Computed values

compound & system & functional & remark & net Mo loading per cycle at T = 200 °C [atoms/nm²] & net Si loading per cycle at T = 200 °C [atoms/nm²] \\
\hline
thermal ALD of MoSi2 on Mo/Si-terminated tetragonal MoSi2(110) from Mo(C6H6)2, then SiH4, then H2 & doses: 10 Pa for 2 s then 100 Pa for 10 s then 100 Pa for 10 s, with 5 s purges & a mean-field microkinetic model on optB88-vdW//rev-vdW-DF2 (worse than guessing on published processes) & this model missed its lab check; the model has no sink for the precursor's carbon, so any that stays limits growth; no growth of MoSi2, with solid SiC favoured; that may be false, as this functional puts deposition too far uphill & 0.071 & 0.14 \\